formula  space group  system  method  remark  result
Si15C13O4  I-4m2  -  r2SCAN+rVV10  -  ρ 3.29 g/cm^3; E_hull (compound itself excluded from the hull) 76 meV atom⁻¹; cohesive energy per atom 6.50 eV per atom
Mg3W4Se4S4Cl6  P1  -  r2SCAN+rVV10  -  calculated band gap E_g 1.93 eV
LiMn3Nb8O16  P3m1  -  r2SCAN  the magnetic order is undecided  magnetization M 0.18 μB per atom
K4P2O6·4H2O  Cc  -  r2SCAN  -  ρ 2.20 g/cm^3; E_hull (compound itself excluded from the hull) 37 meV atom⁻¹; cohesive energy per atom 4.09 eV per atom
Li4Zn2InSbS8  P222  -  G0W0@r2SCAN  -  calculated G₀W₀ quasiparticle band gap 3.38 eV
MgIn5Nb6O24(2-11) slab  P-1  on: anion  r2SCAN  -  E_ads(H) on an anion -2.91 eV
WFe2Be  Fm-3m  -  r2SCAN  -  shear modulus 101 GPa; tensile modulus 250 GPa
Cd5SeS4  I4/m  -  r2SCAN  -  magnetization M 0.00 μB per atom
B5AsP4  I-4m2  -  r2SCAN+rVV10  -  enthalpy of formation -0.41 eV per atom
CaCu5V2O12  Pn-3  -  r2SCAN  -  magnetization M 0.05 μB per atom
Hf2Os4AlSb(111) slab  P4/mmm  -  r2SCAN  -  E_surf 2.64 J m-2
Hf31RuO64  P1  -  r2SCAN  the magnetic order is undecided  magnetization M 0.02 μB per atom